Computed values

1. beta-U2N3, (10-11) slab, 8.3 Å thick film: LDA E_vac − E_F 2.54 eV
2. orthorhombic CrW (space group Imma, #74), (001) slab, 4.3 Å thick film: LDA E_vac − E_F 4.90 eV
3. CN, (010) slab, thickness: approx. 11 Å: HISS E_vac − E_F 4.27 eV
4. tetragonal Cu5Pt4 (space group I4/mmm, #139), (001) slab, 3.8 Å thick film: PBEsol E_vac − E_F 5.34 eV